DFT results

crystal & space group & case & theory & result \\
\hline
2H-molybdenum diselenide & P6_3/mmc, No. 194 & point defect Si_{Se} & HSE06 & nearest-neighbour Si–Mo distance, charge state 0 2.36 Å; off-centre displacement of the Si atom at charge 0 0.39 Å \\
2H-MoTe2 & P63/mmc & interstitial Si & DD-RSH-CAM & nearest-neighbour Si–Mo distance, charge state 0 2.34 Å \\